DFT results

ωB97M-V/SMD//B3LYP-D4 gives the reaction of NH₃ with TaO(OH)₂–OTaO(OH)₂ (model compound for Ta₂O₅) that cleaves the Ta–O linkage in aqueous solution (1 M etchant, 3 more waters treated explicitly, bond from the metal to the incoming group forms first) (remark: this method missed its lab check; the metal has fewer neighbors than in many solids, so may react far more easily than its film; the metal may hold too few waters; ωB97M-V's barriers on metals are below measured ones; forms with a further bridge, which can be much lower, were left out) a ΔG‡(25 °C, largest rise from reactants or any earlier minimum, incl. off-path) of 68.3 kJ mol⁻¹ and a log10(k_Eyring/s⁻¹) per bond at 25 °C with 1 mol/L etchant of 0.8.

DFT (PBEsol) predicts that the band of the symmetric C-H stretch of CH2 bonded to two C (one mode per cell) at the reacting site before the step O-Ru(EtCp)* + N2H4 → O-Ru(NHNH2)* + EtCpH (earlier: Ru(EtCp)(dmpd) binds at O-H and loses dmpd as Hdmpd; dmpd = 2,4-dimethylpentadienyl) on α-cristobalite SiO₂(101) with a single-silanol density of 4.9 nm⁻² (1.6 nm² supercell) (remark: not checked against measurements; another conformer than in r2SCAN+rVV10; rough, from few k-points) has a total in-plane IR intensity per cell (both components added) of 16 km/mol.

PBE0-D3(BJ)/SMD//B3LYP-D4 gives Si–O bond cleavage by aqueous HF₂⁻ in the low-k organosilicate cluster model Si(CH₃)(OH)₂-OSiH₃ (2 extra explicit H2O, [etchant] = 1 M, associative pathway) (remark: this method missed its lab check) a Gibbs free energy of the reactant complex relative to the separated reactants at 25 °C of 8.6 kJ mol⁻¹, a first transition-state free energy referenced to the reactants at infinite separation (silicon–fluorine bond formation, 25 °C) of 59.9 kJ mol⁻¹, a G_rel of the intermediate (adduct, 25 °C, separated reactants as reference) of 48.3 kJ mol⁻¹, a Gibbs free energy ΔG at 25 °C of the second transition state, in which the Si–O bond breaks and H is transferred, referenced to infinitely separated reactants of 58.2 kJ mol⁻¹ and a ΔGPC relative to isolated reactants (T = 25 °C) of 6.4 kJ mol⁻¹.

r²SCAN on r²SCAN+rVV10 geometries predicts that an O atom (bonded to Mo) of intact adsorbed MoO2Cl2 on clean In₂O₃(111) (bixbyite, space group Ia-3) (θ = 0.56 nm⁻²) (remark: at best metastable, as a reacted form is lower) has a ground-state Bader charge of O of -0.72 e.

r²SCAN+rVV10 predicts that Ti-substituted Pca2₁ Hf₀.₅Zr₀.₅O₂, 12.5% of cation sites (in-plane lattice fixed to the polar phase's (111) plane at +2% biaxial strain, most stable orientation of this phase, one Hf₁₄Zr₁₄Ti₄O₆₄ special quasirandom structure) has an effective number of nearest neighbors of Ti of 5.5, a mean bond length at Ti sites of 1.980 Å, an effective number of nearest neighbors of Hf of 6.5, a mean bond length at Hf sites of 2.127 Å, an effective number of nearest neighbors of Zr of 6.4 and a mean bond length at Zr sites of 2.139 Å.

r2SCAN meta-GGA predicts that an excess Zn atom in non-crystalline W₄N (relaxation started from the biggest holes in the network, averaged over sites) (remark: not checked against measurements; a learned potential made the glass) has a solution energy referenced to bulk Zn of 0.85 eV.

r²SCAN+rVV10 predicts that a C atom (bonded to H and 3 F) of intact adsorbed CHF3 on bare monoclinic-phase ZrO₂ (-111) substrate (θ = 0.75 nm⁻²) has an interatomic distance between bonded C and H atoms of 1.10 Å, a shortest C–F bond of 1.32 Å, a largest bonded C–F distance of 1.37 Å and a z coordinate relative to the highest non-hydrogen atom of the slab without adsorbate of 1.7 Å.

r²SCAN+rVV10//rev-vdW-DF2 predicts that Al(N(CH3)2)2(iPr-amd) adsorbed on Al/Cu-terminated η2-CuAl(001) (axes b < c < a) (iPr-amd: N,N'-diisopropylacetamidinate) (remark: the same calculation in rev-vdW-DF2 missed its lab check) has an adsorption energy E_ads (negative = bound) of -2.85 eV and a ΔE_form (ref. Al(s), CH₄(g), NH₃(g), H₂(g)) of 7.29 eV.

harmonic transition-state theory on r²SCAN+rVV10//rev-vdW-DF2 gives the reaction Ru(PF3)* → Ru* + PF3* on Ru(0001) precovered with 5.9 CO per nm² (1.02 nm² surface supercell) (remark: the same calculation in rev-vdW-DF2 missed its lab check on clean surfaces' barriers; a bond is so stretched that an adsorbate may be little more than its pieces; a ligand is bound by another atom than usual) a log10 of the forward rate constant in s⁻¹ at 200 °C of 9.5, a log10 of the forward rate constant in s⁻¹ at 300 °C of 9.9 and a log10 of the forward rate constant in s⁻¹ at 400 °C of 10.3.

LAK on r²SCAN geometries predicts that Ta-doped Zn₂SnO₄ (P₄₁₂₂), 12.5% Ta_Zn, 3.1×10²¹ cm⁻³ (charge-neutral periodic doping, site bonded to 6 oxygen atoms, cell fixed to the undoped r2SCAN lattice, dopant site symmetry 1, no spin-orbit interaction) (remark: not checked against measurements; its carriers are neither clearly free nor bound) has a ΔE on doping, lowest split VBM level (majority spin) of -0.235 eV, a majority-spin VB edge spectral weight in the lowest split component of 13 %, an energy of the second-lowest majority-spin VBM-derived level relative to the undoped VBM of -0.093 eV, a spectral weight of the next-to-lowest majority-spin level formed by the splitting of the top of the valence band of 15 %, a doping-induced shift of the third-lowest split valence-band-edge level (majority spin) of -0.023 eV and a share of spectral weight in the third-lowest sublevel of the split VBM, majority spin of 35 %.

r2SCAN meta-GGA predicts that a Zn atom (bonded to 3 O; to 4 O without the defect; 1.64 Å from the defect) at an O vacancy (charge 0; the missing O was bonded to 1 In and 2 Zn; nearest metals Zn at 1.6 Å, Zn at 1.6 Å, In at 1.9 Å, Zn at 3.3 Å and Zn at 3.4 Å) in a-In-Zn-O (cation ratio In:Zn = 1:2) (remark: such values missed their lab check; a learned potential made the glass) has a ⁶⁷Zn quadrupolar coupling constant C_Q of 18.8 MHz and a quadrupolar asymmetry parameter ηQ of 0.53.

rev-vdW-DF2 predicts that Zr(CH3)2Cp2 adsorbed on Si-terminated ZrSi2(021) (axes c < a < b) (remark: this method missed its lab check) has an adsorption energy E_ads (negative = bound) of -1.24 eV and a formation energy with Zr(s), CH₄(g) and H₂(g) as reference states of 9.65 eV.